Task: estimate the a collision-limit estimate on ωB97M-V//PBE0-D3(BJ) result for the gas-phase reaction ZrEt(OMe)3 → ZrEt(OMe)2 + OMe (remark: not checked against measurements).
Answer: log10 of the upper limit to the high-pressure-limit rate constant (s⁻¹) at 200 °C -35.0, log10 of the upper limit to the high-pressure-limit rate constant (s⁻¹) at 300 °C -25.6 and log10 of the upper limit to the high-pressure-limit rate constant (s⁻¹) at 400 °C -18.9